Relaxed structures from a DFT study of interstitial O near the interface of amorphous Al2O3 on amorphous SiO2

They can include metastable forms and reference structures, such as a clean host or a free molecule. Learned potentials proposed many of the starting structures, and made any amorphous part.

A periodic cell (Al52O149Si35), relaxed in r2SCAN:
236
Lattice="11 0 0 0 11 0 0 0 24.3453" pbc="T T T"
Al 2.373 8.246 0.105
Al 5.352 0.899 0.167
Al 2.483 2.817 0.193
O 2.858 6.214 0.241
Si 7.108 7.284 0.319
O 4.182 8.569 0.387
O 1.053 1.841 0.466
Si 8.9 5.021 0.485
O 4.046 2.045 0.561
Al 5.993 4.676 0.609
O 2.378 10.136 0.669
Al 0.897 0.084 0.8
Al 10.506 2.675 0.917
O 9.417 1.417 1.246
O 7.647 4.232 1.218
O 6.032 6.4 1.216
Al 9.822 7.636 1.297
O 8.059 8.154 1.35
O 9.589 5.898 1.709
O 1.786 7.797 1.734
Al 3.843 9.854 1.674
O 5.133 0.057 1.759
O 2.607 3.62 1.835
Al 2.356 6.123 1.991
O 5.414 3.978 2.103
Al 4.144 2.832 2.227
O 10.895 3.439 2.464
O 0.594 10.67 2.532
Al 8.479 1.132 2.629
O 10.458 8.378 2.697
Al 5.385 6.62 2.947
Al 7.373 8.938 2.938
Al 1.228 8.996 2.934
O 7.49 10.686 2.861
Al 7.097 3.969 3.05
O 5.755 8.307 2.992
O 7.049 2.134 3.107
Al 10.295 5.012 3.105
O 1.206 5.39 3.141
O 3.653 6.257 3.235
O 3.051 9.625 3.229
Al 5.895 0.714 3.301
Al 1.477 3.513 3.292
O 4.387 1.832 3.651
O 8.716 4.255 3.791
Al 0.28 0.656 3.946
O 1.598 1.798 3.917
O 9.602 1.249 4.01
O 6.317 5.47 3.963
O 8.317 8.227 4.223
O 10.119 6.133 4.437
Al 10.135 7.873 4.441
O 2.745 3.829 4.53
O 0.927 8.42 4.593
O 5.481 10.577 4.617
Al 2.896 5.567 4.811
Al 3.838 9.964 4.77
Al 3.117 2.053 4.974
O 10.9 3.292 5.43
Al 9.467 2.262 5.454
Al 9.09 5.061 5.478
O 0.178 10.741 5.506
O 2.933 0.281 5.584
O 4.328 5.418 5.84
Al 6.174 5.774 5.79
O 3.492 8.552 5.765
Al 7.818 8.032 5.975
O 7.92 6.217 6.059
O 1.887 6.4 6.133
Al 1.788 8.147 6.067
Al 6.441 10.8 6.126
O 6.624 1.475 6.175
O 8.474 3.489 6.21
O 7.929 9.863 6.191
O 9.825 8.223 6.294
O 6.015 7.513 6.355
Al 9.647 10.271 6.521
Al 1.55 10.971 6.618
O 3.546 2.581 6.734
O 9.479 1.116 6.787
O 6.157 4.244 6.822
O 10.239 5.433 6.872
Al 0.047 3.918 7.046
Al 4.438 4.09 7.014
Al 7.131 2.802 7.106
Al 4.561 8.193 7.171
O 5.446 9.842 7.16
O 1.597 9.379 7.444
O 1.685 4.215 7.603
O 1.21 1.333 7.68
Al 9.842 6.899 7.824
Al 1.965 5.971 7.967
O 3.72 6.71 8.021
Al 2.404 2.669 8.173
O 10.033 10.363 8.275
Al 10.457 1.223 8.357
O 10.205 3.053 8.407
O 8.504 8.041 8.497
O 0.531 6.968 8.558
O 3.907 9.061 8.708
O 4.288 4.076 8.813
O 6.822 2.58 8.86
O 8.797 5.692 8.936
Al 5.578 9.912 8.911
O 7.23 10.673 9.078
Al 2.251 9.37 9.176
Al 8.684 9.673 9.207
Al 7.454 6.825 9.422
O 4.937 0.48 9.559
Al 9.637 4.281 9.575
O 6.05 5.634 9.569
Al 4.173 5.883 9.569
Al 5.902 3.853 9.662
O 6.164 8.322 9.654
O 2.38 5.605 9.779
O 2.055 2.695 9.885
Al 6.635 1.101 10.111
O 2.308 10.879 10.066
O 10.79 1.014 10.194
O 0.147 4.858 10.2
Al 0.705 6.642 10.428
O 1.947 8.132 10.51
O 8.235 1.377 10.845
Al 1.53 1.329 10.89
O 9.171 9.985 10.867
Al 4.042 0.009 11.024
O 8.83 3.887 11.041
Al 1.698 4.206 10.952
O 10.258 7.539 11.009
O 4.316 6.894 11.124
Si 9.54 0.519 11.193
O 7.64 7.108 11.196
O 5.892 3.126 11.252
Al 5.888 7.869 11.356
O 4.098 9.31 11.525
Si 3.168 8.007 11.631
O 5.826 0.322 11.741
O 3.153 4.017 11.908
Si 9.053 7.309 12.049
O 2.981 0.929 12.138
O 0.847 2.541 12.134
O 1.215 5.821 12.071
Si 8.881 4.404 12.572
O 10.055 0.784 12.695
Si 6.21 3.399 12.841
O 9.433 5.9 12.758
O 6.07 8.275 12.996
O 7.366 4.479 13.075
O 2.589 7.669 13.098
O 8.714 8.377 13.219
Si 6.14 0.505 13.335
Si 10.738 2.155 13.276
O 6.703 2.007 13.519
O 9.751 3.402 13.473
Si 3.417 3.966 13.479
Si 1.712 6.337 13.529
O 5.008 4.062 13.676
Si 3.218 1.016 13.771
Si 7.28 8.797 13.896
O 7.169 10.431 13.963
O 4.688 0.427 14.074
O 3.001 2.558 14.195
O 2.637 5.193 14.214
O 2.146 0.1 14.553
O 0.528 6.706 14.564
O 0.189 1.774 14.774
O 7.185 8.121 15.352
Si 1.028 0.666 15.59
Si 10.933 6.651 16.074
O 0.143 10.467 16.175
O 9.757 5.554 16.345
O 10.293 8.087 16.463
O 1.758 1.356 16.832
Si 6.883 7.996 16.924
O 1.152 6.311 17.07
O 5.407 7.4 17.227
Si 10.662 9.417 17.302
O 7.047 9.532 17.492
O 8.155 1.266 17.65
O 7.79 6.814 17.559
O 1.651 3.794 17.651
Si 8.843 5.604 17.703
O 8.212 4.092 17.932
O 3.207 8.38 17.96
Si 1.818 2.276 18.131
Si 1.844 5.319 18.127
O 3.412 5.737 18.124
O 9.443 10.043 18.142
Si 7.977 10.692 18.185
Si 4.216 7.147 18.263
O 0.722 9.017 18.442
Si 8.005 2.615 18.607
O 3.256 2.054 18.846
O 9.762 6.114 18.943
Si 2.201 9.027 19.038
O 0.711 1.789 19.239
O 6.518 2.399 19.261
O 2.603 10.547 19.308
O 1.145 5.405 19.602
O 7.335 10.908 19.668
O 4.678 7.184 19.838
Si 3.31 0.845 19.926
O 9.04 2.502 19.871
O 4.825 0.486 20.203
Si 6.319 1.067 20.191
Si 10.693 5.806 20.234
O 2.339 8.127 20.384
Si 0.777 1.418 20.834
O 9.806 4.731 21.047
Si 3.647 7.452 21.073
O 2.371 1.284 21.202
O 10.988 0.086 21.274
Si 9.566 3.18 21.257
O 10.966 6.886 21.372
O 6.551 1.433 21.72
O 0.02 2.578 21.663
O 3.342 6.125 21.95
O 4.333 8.523 22.073
O 9.883 8.989 22.165
O 8.494 2.931 22.448
Si 10.099 10.537 22.536
Si 10.963 7.868 22.647
O 8.694 0.323 22.697
Si 7.687 1.574 22.844
O 1.489 8.284 22.991
O 2.482 3.963 23.284
Si 3.42 5.265 23.322
Si 5.061 9.034 23.389
O 5.159 10.607 23.407
O 4.951 4.806 23.622
O 6.473 8.245 23.573
O 7.998 6.098 23.958
O 10.838 10.525 23.952
O 10.409 7.333 24.076
O 6.853 1.712 24.224
O 10.008 4.041 24.285

A periodic cell (Al52O149Si35, charge +2), relaxed in r2SCAN:
236
Lattice="11 0 0 0 11 0 0 0 24.3453" pbc="T T T"
Al 2.399 8.426 0.011
Al 5.369 1.014 0.119
Al 2.505 2.92 0.095
O 2.89 6.37 0.163
Si 7.124 7.444 0.217
O 1.042 1.968 0.327
O 4.196 8.751 0.294
Si 8.909 5.203 0.398
O 4.081 2.173 0.466
Al 6.008 4.838 0.549
O 2.367 10.317 0.567
Al 0.863 0.23 0.737
Al 10.527 2.84 0.804
O 7.665 4.37 1.108
O 9.463 1.562 1.171
O 6.073 6.562 1.155
Al 9.844 7.811 1.2
O 8.085 8.347 1.215
O 9.527 6.094 1.643
Al 3.823 10.032 1.575
O 5.128 0.203 1.717
O 2.632 3.698 1.738
O 1.878 8.013 1.665
Al 2.393 6.332 1.893
O 5.44 4.117 2.037
Al 4.175 2.952 2.137
O 10.901 3.547 2.389
Al 8.496 1.27 2.54
O 0.619 10.868 2.485
O 10.523 8.544 2.583
Al 7.406 9.099 2.809
O 7.487 10.842 2.763
Al 10.331 5.174 2.94
O 1.174 5.539 2.886
Al 5.436 6.782 2.891
O 5.798 8.468 2.947
Al 1.267 9.196 2.851
Al 7.116 4.111 2.956
O 7.089 2.285 3.09
O 3.066 9.872 3.15
Al 5.921 0.868 3.24
Al 1.518 3.681 3.161
O 3.688 6.425 3.158
O 4.412 2.004 3.601
O 8.755 4.428 3.652
Al 0.308 0.862 3.902
O 9.586 1.342 3.945
O 1.639 1.996 3.873
O 6.365 5.602 3.908
O 8.387 8.364 4.057
O 10.177 6.259 4.315
Al 10.2 8.006 4.304
O 2.74 4.068 4.418
O 0.983 8.54 4.49
Al 3.866 10.264 4.656
O 5.544 10.832 4.658
Al 3.05 5.746 4.755
Al 3.151 2.32 4.953
Al 9.126 5.163 5.323
Al 9.396 2.306 5.412
O 10.867 3.254 5.402
O 0.234 10.88 5.436
O 2.985 0.514 5.564
O 3.565 8.777 5.585
Al 6.225 5.918 5.743
O 4.412 5.682 5.812
Al 7.882 8.191 5.769
Al 1.879 8.309 5.943
O 8.385 3.614 6.028
O 8.013 6.365 5.993
O 2 6.564 6.085
O 6.107 7.706 6.123
O 7.975 10.006 6.087
O 9.848 8.324 6.156
Al 6.504 10.999 6.197
Al 9.698 10.369 6.437
Al 1.594 0.125 6.56
O 6.589 1.643 6.574
O 9.487 1.181 6.744
O 3.524 2.931 6.65
O 10.314 5.429 6.681
Al 4.731 8.496 6.862
Al 10.985 3.866 7.02
O 6.111 4.566 6.999
Al 7.123 3.146 7.147
O 5.6 9.97 7.241
Al 4.349 4.501 7.25
O 1.681 9.486 7.321
Al 9.832 6.88 7.572
O 1.264 1.422 7.685
O 1.554 4.189 7.661
Al 1.846 5.907 7.785
Al 2.524 2.757 8.242
O 10.125 10.432 8.183
Al 10.515 1.261 8.343
O 3.533 5.802 8.32
O 10.125 3.06 8.364
O 0.474 6.917 8.412
O 8.78 8.072 8.49
O 3.982 8.705 8.489
O 8.741 5.636 8.694
O 7.356 3.249 8.948
O 4.246 3.529 8.941
Al 2.415 9.347 8.988
Al 5.701 9.552 8.978
Al 8.944 9.654 9.228
Al 8.977 3.998 9.335
Al 7.749 6.935 9.34
O 7.319 10.305 9.339
O 6.207 7.827 9.523
O 5.053 0.06 9.704
Al 5.815 3.558 9.83
O 1.914 2.68 9.926
O 2.421 10.822 9.941
Al 3.686 5.255 10.12
O 10.829 0.986 10.18
O 1.73 5.392 10.166
Al 0.668 6.831 10.195
O 1.872 8.167 10.274
O 5.581 5.2 10.367
Al 6.658 0.57 10.523
Al 1.578 1.192 10.813
O 9.528 9.821 10.842
O 8.285 1.161 10.92
O 9.76 4.1 10.886
O 5.902 2.319 11.105
O 7.76 6.656 11.068
O 3.971 6.809 11.05
Al 5.824 6.882 11.112
O 10.296 7.196 11.126
Al 4.007 10.776 11.091
Si 9.653 0.372 11.217
Al 1.49 3.902 11.266
Si 2.919 7.926 11.58
O 3.299 4.088 11.675
O 3.675 9.265 11.841
O 5.795 10.829 11.938
O 3.05 0.909 12.065
Si 9.027 7.009 12.083
O 0.925 2.341 12.184
O 7.564 3.897 12.237
Si 9.138 4.234 12.379
Si 6.419 2.863 12.611
O 0.887 4.941 12.587
O 5.952 7.719 12.639
O 10.184 0.59 12.728
O 2.002 7.328 12.749
O 9.228 5.708 13.015
O 8.529 8.197 13.057
Si 10.779 1.987 13.319
O 5.289 3.769 13.333
Si 3.687 3.948 13.273
O 9.716 3.167 13.409
Si 6.052 0.138 13.506
O 6.836 1.578 13.515
Si 1.653 5.953 13.566
Si 3.2 1.03 13.705
Si 7.02 8.288 13.679
O 3.081 2.619 13.998
O 3.066 5.244 14.032
O 6.795 9.856 14.13
O 4.612 0.412 14.181
O 2.079 0.146 14.452
O 0.719 6.4 14.787
O 0.177 1.772 14.858
O 6.942 7.361 15.027
Si 1.032 0.627 15.598
Si 0.041 6.529 16.228
O 0.101 10.445 16.151
O 9.857 5.447 16.469
O 10.394 7.996 16.481
Si 6.732 7.429 16.602
O 7.169 9.088 16.725
O 1.854 1.248 16.82
O 5.285 7.026 17.121
O 1.162 6.263 17.344
Si 10.67 9.373 17.274
O 7.743 6.591 17.496
O 1.621 3.678 17.694
O 8.364 1.318 17.781
Si 8.911 5.52 17.78
O 3.169 8.193 17.837
O 6.781 9.871 17.794
O 8.278 4.046 18.004
Si 1.851 2.154 18.136
O 9.36 9.889 18.091
Si 1.814 5.157 18.305
Si 4.157 6.98 18.268
O 3.382 5.557 18.362
O 0.766 9.152 18.425
Si 8.11 10.824 18.368
Si 8.098 2.638 18.739
O 3.279 2.001 18.892
Si 2.275 8.987 18.923
O 9.717 6.105 19.058
O 0.733 1.587 19.197
O 2.91 10.433 19.154
O 6.581 2.408 19.289
O 1.054 5.158 19.742
O 7.477 0.006 19.849
O 4.729 7.248 19.777
Si 3.395 0.751 19.921
O 9.102 2.531 20.011
O 4.916 0.542 20.332
Si 6.386 1.156 20.315
Si 10.66 5.748 20.337
O 2.356 8.118 20.292
Si 0.807 1.364 20.817
Si 3.695 7.542 21.009
O 2.371 1.043 21.171
O 9.745 4.754 21.23
O 10.815 0.213 21.349
Si 9.719 3.171 21.374
O 0.043 6.89 21.368
O 0.259 2.693 21.557
O 6.654 1.667 21.795
O 3.389 6.235 21.894
O 4.336 8.675 21.97
O 9.9 8.983 22.121
O 8.836 2.711 22.646
Si 0.03 7.913 22.597
Si 10.004 10.517 22.579
O 8.519 0.121 22.791
O 1.528 8.438 22.89
Si 7.765 1.536 22.957
O 2.502 4.095 23.217
Si 3.444 5.389 23.266
Si 5.072 9.186 23.285
O 5.19 10.759 23.317
O 6.468 8.375 23.462
O 4.974 4.931 23.566
O 8.015 6.265 23.854
O 10.521 7.39 24.042
O 10.754 10.527 23.997
O 10.069 4.263 24.241
O 6.925 1.746 24.317

A periodic cell (Al52O149Si35, charge +2), relaxed in r2SCAN:
236
Lattice="11 0 0 0 11 0 0 0 24.3453" pbc="T T T"
Al 2.375 8.452 0.036
Al 5.377 1.026 0.121
Al 2.491 2.914 0.113
O 2.864 6.367 0.203
Si 7.106 7.463 0.229
O 1.018 1.972 0.307
O 4.17 8.77 0.305
Si 8.86 5.196 0.412
O 4.095 2.199 0.47
Al 5.951 4.866 0.583
O 2.331 10.331 0.574
Al 0.807 0.238 0.703
Al 10.496 2.834 0.793
O 7.605 4.384 1.119
O 9.468 1.522 1.161
O 6.047 6.591 1.165
Al 9.828 7.786 1.223
O 8.075 8.355 1.228
Al 3.794 10.067 1.578
O 5.115 0.222 1.724
O 9.489 6.074 1.658
O 1.869 8.04 1.69
O 2.608 3.678 1.752
Al 2.361 6.357 1.925
O 5.395 4.157 2.08
Al 4.157 2.961 2.159
O 10.883 3.553 2.373
Al 8.478 1.293 2.527
O 0.581 10.895 2.465
O 10.496 8.566 2.582
Al 7.391 9.127 2.811
Al 1.237 9.235 2.844
O 7.467 10.869 2.769
O 1.153 5.546 2.907
Al 5.417 6.813 2.907
Al 7.091 4.142 2.983
Al 10.301 5.166 2.963
O 5.784 8.498 2.963
O 7.063 2.306 3.077
Al 1.491 3.692 3.171
O 3.67 6.458 3.175
O 3.045 9.921 3.16
Al 5.911 0.884 3.253
O 4.396 2.007 3.619
O 8.731 4.415 3.678
Al 0.279 0.898 3.878
O 9.562 1.388 3.937
O 1.618 2.015 3.897
O 6.355 5.651 3.928
O 8.369 8.431 4.077
O 10.136 6.297 4.301
Al 10.176 8.034 4.303
O 2.738 4.084 4.413
O 0.962 8.572 4.478
Al 3.854 10.319 4.659
O 5.539 10.871 4.7
Al 3.051 5.755 4.758
Al 3.135 2.356 4.968
Al 9.102 5.22 5.33
Al 9.369 2.404 5.372
O 10.829 3.362 5.377
O 0.209 10.916 5.412
O 2.976 0.554 5.589
O 3.564 8.838 5.605
O 4.408 5.703 5.821
Al 6.208 5.977 5.768
Al 7.858 8.252 5.782
Al 1.879 8.34 5.904
O 7.988 6.43 6.004
O 8.355 3.68 6.061
O 2.004 6.603 6.072
O 7.933 10.062 6.134
O 6.085 7.777 6.186
O 9.824 8.38 6.161
Al 6.469 0.071 6.258
Al 9.668 10.45 6.398
Al 1.559 0.165 6.538
O 9.463 1.261 6.702
O 6.53 1.706 6.667
O 3.519 2.983 6.672
O 10.297 5.522 6.687
Al 4.712 8.587 6.903
Al 10.944 3.955 6.998
O 6.114 4.646 7.056
Al 7.108 3.207 7.186
Al 4.356 4.544 7.269
O 1.643 9.507 7.283
O 5.545 10.074 7.342
O 1.516 4.256 7.645
Al 9.834 6.966 7.557
O 1.239 1.477 7.657
Al 1.847 5.959 7.764
O 10.124 10.506 8.141
Al 2.479 2.828 8.194
Al 10.477 1.342 8.269
O 3.525 5.846 8.336
O 10.108 3.133 8.36
O 0.497 7.009 8.405
O 8.779 8.129 8.51
O 3.949 8.763 8.545
O 8.744 5.69 8.726
Al 2.322 9.314 8.931
O 7.343 3.313 9.002
O 4.259 3.579 8.989
Al 5.707 9.574 9.053
Al 8.956 9.729 9.186
Al 7.755 6.981 9.347
O 7.328 10.378 9.313
Al 8.973 4.052 9.36
O 6.203 7.864 9.546
O 2.323 10.848 9.827
O 1.902 2.778 9.889
Al 5.811 3.575 9.892
O 10.826 1.066 10.117
Al 3.681 5.293 10.119
O 5.144 10.918 10.132
O 1.724 5.461 10.184
Al 0.656 6.875 10.184
O 1.855 8.216 10.323
O 5.573 5.227 10.446
Al 6.799 0.547 10.605
Al 1.502 1.31 10.733
O 8.351 1.329 10.83
O 9.522 9.928 10.804
O 9.767 4.193 10.915
Al 3.672 10.724 10.982
O 7.745 6.723 11.093
O 3.968 6.863 11.103
Al 5.817 6.927 11.127
O 10.284 7.277 11.1
Si 9.669 0.475 11.161
O 5.937 2.3 11.215
Al 1.465 3.992 11.263
Si 2.885 7.951 11.638
O 3.286 4.141 11.684
O 2.932 0.968 11.948
O 3.599 9.322 11.938
O 0.89 2.419 12.135
Si 9.025 7.114 12.062
O 6.756 10.528 12.185
O 7.59 4.005 12.29
Si 9.176 4.351 12.416
O 0.855 4.961 12.623
O 5.985 7.949 12.579
O 10.149 0.688 12.694
Si 6.448 2.976 12.666
O 1.981 7.35 12.814
O 8.553 8.423 12.93
O 9.237 5.847 13.035
Si 7.059 9.016 13.041
Si 10.778 2.068 13.296
Si 3.681 4.006 13.271
O 5.292 3.868 13.357
O 9.739 3.269 13.455
Si 6.277 0.263 13.64
Si 3.215 1.064 13.565
O 6.92 1.74 13.64
Si 1.606 5.96 13.604
O 4.698 0.445 13.748
O 3.128 2.623 13.945
O 3.031 5.258 14.071
O 2.196 0.141 14.391
O 6.805 9.93 14.422
O 0.266 1.776 14.795
O 0.658 6.372 14.837
O 7.632 6.308 15.41
Si 1.129 0.627 15.526
O 7.428 7.545 15.613
O 0.195 10.447 16.076
Si 10.991 6.538 16.278
O 9.662 5.59 16.522
O 10.43 8.036 16.512
O 1.98 1.244 16.727
O 5.445 7.162 17.307
Si 6.901 7.814 17.324
Si 10.736 9.442 17.256
O 1.077 6.13 17.38
O 7.065 9.402 17.528
O 8.169 1.193 17.666
O 1.585 3.589 17.727
O 3.112 8.033 17.792
O 8.213 4.019 18.021
Si 8.875 5.507 17.968
Si 1.864 2.054 18.106
O 7.855 6.777 18.065
O 9.456 9.98 18.066
O 3.436 5.463 18.217
Si 8.002 10.632 18.217
Si 1.857 5.066 18.307
Si 4.169 6.911 18.283
O 0.836 9.219 18.394
Si 8.035 2.527 18.663
O 3.255 1.937 18.927
Si 2.332 8.952 18.866
O 3.133 10.335 18.949
O 0.725 1.345 19.046
O 9.903 5.886 19.134
O 6.538 2.326 19.265
O 7.339 10.837 19.686
O 1.249 5.101 19.812
O 4.65 7.169 19.816
Si 3.409 0.622 19.871
O 9.094 2.415 19.899
Si 6.382 1.046 20.268
O 2.344 8.172 20.285
O 4.889 0.511 20.412
Si 10.819 5.57 20.441
Si 0.753 1.107 20.673
O 2.284 0.699 21.052
Si 3.636 7.545 21.05
O 10.665 0.057 21.21
Si 9.775 2.965 21.284
O 9.865 4.554 21.257
O 0.327 2.497 21.367
O 0.135 6.708 21.491
O 6.762 1.553 21.721
O 3.322 6.246 21.932
O 4.338 8.672 21.969
O 9.917 8.823 22.12
Si 9.97 10.376 22.526
O 8.986 2.451 22.593
Si 0.077 7.818 22.646
O 8.463 10.909 22.799
Si 7.81 1.381 22.926
O 1.562 8.402 22.885
O 2.469 4.093 23.237
Si 3.401 5.394 23.302
Si 5.047 9.2 23.297
O 5.145 10.774 23.322
O 6.447 8.398 23.48
O 4.939 4.949 23.581
O 8.005 6.29 23.867
O 10.789 10.51 23.893
O 10.596 7.354 24.116
O 9.974 4.227 24.221
O 6.958 1.685 24.262

A periodic cell (Al52O149Si35, charge +1, net moment 1 μB), relaxed in r2SCAN:
236
Lattice="11 0 0 0 11 0 0 0 24.3453" pbc="T T T"
Al 2.144 8.883 0.003
Al 5.402 1.033 0.104
Al 2.488 2.855 0.068
O 0.947 2.011 0.224
Si 7.038 7.482 0.243
O 3.015 6.127 0.308
O 3.975 8.912 0.271
O 4.122 2.193 0.434
Si 8.817 5.242 0.403
Al 5.922 4.872 0.575
O 2.207 10.583 0.637
Al 10.496 2.902 0.785
Al 0.518 0.376 0.85
O 7.584 4.4 1.109
O 9.668 1.416 1.204
O 5.994 6.593 1.172
Al 9.805 7.817 1.194
O 8.042 8.374 1.208
O 9.453 6.11 1.648
O 1.8 8.121 1.576
Al 3.707 10.201 1.576
O 5.118 0.239 1.712
O 2.562 3.538 1.736
Al 2.361 6.449 1.875
Al 4.144 2.936 2.133
O 5.373 4.141 2.062
O 10.848 3.574 2.378
Al 8.533 1.27 2.531
O 10.482 8.54 2.585
O 0.515 10.888 2.58
O 7.495 10.864 2.746
O 1.151 5.572 2.812
Al 7.391 9.12 2.821
Al 10.298 5.205 2.936
Al 5.374 6.828 2.916
Al 1.206 9.235 2.867
O 7.1 2.303 3.011
Al 7.078 4.151 2.966
O 5.789 8.498 2.963
Al 1.485 3.712 3.139
Al 5.928 0.897 3.233
O 3.618 6.543 3.192
O 3.015 9.932 3.157
O 4.404 2.016 3.612
O 8.713 4.463 3.652
O 1.603 2.039 3.915
O 6.317 5.64 3.904
Al 0.277 0.915 3.981
O 9.551 1.39 3.981
O 8.371 8.399 4.071
O 10.177 6.274 4.319
Al 10.173 8.015 4.321
O 2.717 4.12 4.387
O 0.955 8.564 4.495
O 5.54 10.857 4.646
Al 3.849 10.313 4.659
Al 3.011 5.795 4.762
Al 3.127 2.377 4.962
Al 9.112 5.198 5.329
Al 9.358 2.361 5.446
O 10.821 3.314 5.418
O 0.218 10.912 5.482
O 2.975 0.559 5.58
O 3.544 8.828 5.591
Al 6.198 5.96 5.742
O 4.386 5.726 5.8
Al 7.861 8.228 5.783
O 8.338 3.668 6.031
O 7.982 6.402 5.976
Al 1.858 8.352 5.951
O 1.972 6.611 6.109
O 6.085 7.747 6.15
O 7.959 10.049 6.093
Al 6.49 0.049 6.196
O 9.821 8.352 6.175
Al 9.676 10.422 6.461
Al 1.59 0.169 6.585
O 6.553 1.695 6.554
O 3.505 2.992 6.654
O 10.273 5.487 6.712
O 9.456 1.23 6.77
Al 4.708 8.548 6.875
Al 10.968 3.936 7.027
O 6.081 4.621 7.013
Al 7.084 3.191 7.142
Al 4.318 4.571 7.245
O 5.579 10.023 7.236
O 1.676 9.527 7.336
Al 9.806 6.934 7.601
O 1.252 1.475 7.695
O 1.537 4.254 7.668
Al 1.831 5.967 7.83
Al 2.506 2.822 8.233
O 10.12 10.477 8.199
Al 10.495 1.317 8.343
O 3.536 5.898 8.315
O 10.115 3.119 8.37
O 0.447 6.984 8.44
O 8.749 8.132 8.513
O 3.982 8.77 8.51
O 8.704 5.704 8.74
O 7.347 3.305 8.941
O 4.232 3.629 8.951
Al 2.412 9.401 8.998
Al 5.695 9.635 8.977
Al 8.92 9.72 9.238
Al 8.97 4.056 9.34
O 7.31 10.415 9.305
Al 7.728 7.008 9.395
O 6.208 7.939 9.603
O 5.04 0.148 9.688
Al 5.812 3.667 9.808
O 1.905 2.737 9.921
O 2.41 10.879 9.947
Al 3.701 5.349 10.106
O 1.743 5.47 10.144
O 10.813 1.041 10.184
Al 0.664 6.894 10.219
O 1.877 8.228 10.29
O 5.606 5.309 10.367
Al 6.653 0.675 10.488
Al 1.563 1.251 10.805
O 8.275 1.254 10.922
O 9.796 4.171 10.879
O 9.483 9.885 10.858
O 5.901 2.432 11.084
O 7.766 6.764 11.133
O 3.987 6.88 11.102
Al 4.008 10.852 11.079
Si 9.628 0.435 11.216
Al 1.497 3.968 11.245
Al 5.837 6.99 11.189
O 10.309 7.275 11.171
Si 2.921 8.003 11.596
O 3.311 4.153 11.65
O 3.686 9.341 11.845
O 5.79 10.95 11.917
O 3.063 0.988 12.053
Si 9.046 7.087 12.135
O 0.93 2.383 12.187
O 7.599 4.003 12.199
Si 9.18 4.306 12.374
Si 6.435 2.992 12.568
O 0.906 4.974 12.577
O 10.165 0.646 12.729
O 5.993 7.814 12.747
O 1.998 7.402 12.76
O 9.262 5.768 13.041
Si 3.709 4.027 13.242
O 8.572 8.248 13.161
Si 10.78 2.033 13.315
O 5.314 3.899 13.3
O 9.726 3.223 13.411
Si 6.075 0.288 13.472
O 6.841 1.728 13.496
Si 1.676 5.99 13.527
Si 3.219 1.108 13.686
Si 7.062 8.473 13.737
O 3.116 2.697 13.985
O 3.103 5.324 14.003
O 6.91 10.069 14.078
O 4.635 0.5 14.173
O 2.101 0.203 14.421
O 0.757 6.375 14.775
O 0.173 1.787 14.86
O 6.917 7.83 15.242
Si 1.036 0.627 15.572
O 0.126 10.418 16.113
Si 0.086 6.479 16.203
O 9.876 5.398 16.417
O 10.467 7.946 16.416
O 1.862 1.21 16.813
Si 6.63 8.15 16.77
Si 10.667 9.329 17.214
O 6.823 9.688 17.232
O 1.176 6.167 17.337
O 5.37 7.321 17.285
O 8.308 1.084 17.626
O 7.602 6.022 17.619
O 7.908 7.364 17.632
O 1.718 3.618 17.72
Si 9.093 5.213 17.8
O 3.081 8.164 17.864
O 8.556 3.723 17.968
O 9.293 9.72 17.952
Si 1.915 2.082 18.148
Si 7.94 10.554 18.087
Si 1.913 5.111 18.292
O 3.473 5.566 18.284
Si 4.162 7.043 18.314
O 0.701 9.139 18.428
Si 8.193 2.326 18.681
O 3.352 1.905 18.875
O 9.841 5.966 19.004
Si 2.19 8.943 18.959
O 0.817 1.507 19.223
O 6.667 2.224 19.239
O 2.851 10.372 19.205
O 7.36 10.718 19.602
O 1.176 5.108 19.747
Si 3.431 0.673 19.93
O 4.643 7.266 19.852
O 9.17 2.189 19.978
Si 6.436 0.928 20.212
O 4.939 0.399 20.302
Si 10.736 5.585 20.331
O 2.245 8.054 20.314
Si 0.892 1.278 20.848
O 9.725 4.539 21.039
Si 3.591 7.536 21.082
O 2.461 1.015 21.204
Si 9.744 2.97 21.294
O 10.96 0.105 21.432
O 0.305 2.612 21.534
O 0.026 6.656 21.459
O 6.774 1.397 21.691
O 3.351 6.235 21.977
O 4.223 8.733 21.968
O 9.954 8.86 22.046
O 8.888 2.555 22.593
Si 0.024 7.774 22.604
Si 10.089 10.362 22.591
O 8.613 10.971 22.809
Si 7.826 1.371 22.898
O 1.512 8.353 22.869
O 2.545 4.009 23.168
Si 3.469 5.316 23.313
Si 4.937 9.24 23.299
O 5.115 10.808 23.293
O 5.034 4.876 23.489
O 6.314 8.41 23.529
O 7.937 6.319 23.862
O 10.79 10.299 24.048
O 10.493 7.326 24.057
O 9.927 4.263 24.208
O 7.01 1.632 24.261
